{"compound": "WZrS2Se2", "space_group": "P3m1", "system": "+1.6% biaxial strain in the (0001) plane", "method": "r²SCAN+rVV10", "lowest optical-branch frequency at the BZ center (negative for an imaginary mode) [1/cm]": 21.18}
{"compound": "AgHg2GaTe4", "space_group": "I-42m", "system": "+2.4% biaxial strain in the (001) plane", "method": "r²SCAN", "remark": "doubtful: the gap is so narrow that the bands may be crossed or inverted", "calculated direct band gap [eV]": 0.056}
{"compound": "CoCu5", "space_group": "Cmmm", "method": "r²SCAN", "lowest optical-branch frequency at the BZ center (negative for an imaginary mode) [1/cm]": 159.2}
{"compound": "Al2Sn2Se3S", "space_group": "Fmm2", "method": "r²SCAN", "remark": "without LO-TO splitting", "maximum zone-center phonon frequency (no LO-TO splitting) [1/cm]": 447}
{"compound": "ScCu2NiB", "space_group": "P4/mmm", "system": "on the lattice of ScIr2NiB", "method": "LDA", "magnetic moment [μB per atom]": 0.00}
{"compound": "silver gallium telluride", "space_group": "I-42d", "system": "+3% biaxial strain in the (110) plane, other dimensions held", "method": "r²SCAN", "energy relative to the unstrained structure [meV atom⁻¹]": 16.92, "average in-plane stress (σ_xx + σ_yy)/2 (tensile > 0) [GPa]": 2.746}
{"compound": "Ac3LuO6", "space_group": "Cm", "method": "r²SCAN", "electron effective mass m* [m_e]": 0.36}
{"compound": "Mo3Rh", "space_group": "Immm", "method": "PBEsol", "calculated energy band gap [eV]": 0.00}
{"compound": "LaCuGaAl2", "space_group": "Imm2", "system": "on the lattice of LaPdGaAl2", "method": "r²SCAN", "⟨d_NN⟩ [angstrom]": 2.636, "average distance from the Cu site to its 5 nearest neighbors [angstrom]": 2.495}
{"compound": "Sn4C3Ge", "space_group": "I-42m", "method": "vdW-DF-cx", "E_form [eV per atom]": 0.76}
{"compound": "Cd2HgZnSe4", "space_group": "I-4", "method": "LDA", "energy relative to the composition-weighted average of Hg3ZnSe4 and Cd3ZnSe4 in their I-42m forms [meV atom⁻¹]": 1.889}
{"compound": "Ca4N2BrI", "space_group": "R-3m", "method": "TM", "m_h* (harmonic average over directions) [m_e]": 0.836}
{"compound": "tricalcium tungstate", "space_group": "C2/m", "method": "HSE06", "lattice constant a [angstrom]": 9.730, "lattice parameter b [angstrom]": 5.722, "lattice parameter c [angstrom]": 5.649, "density ρ [g/cm3]": 5.072, "⟨d_NN⟩ [angstrom]": 2.032, "conventional unit-cell parameter β [degrees]": 123.6}
{"compound": "Sr2SiGeO6", "space_group": "P21", "system": "on the lattice of Ba2SiGeO6", "method": "PBE0", "calculated direct band gap [eV]": 6.112}
{"compound": "ordered Sn0.2Si0.3Ge0.5", "space_group": "R3m", "system": "+1.5% shear strain between [0001] and [1-100]", "method": "LDA", "calculated energy band gap [eV]": 0.00}
{"compound": "Al4NP2As", "space_group": "Cm", "method": "TPSSh", "calculated energy band gap [eV]": 0.94}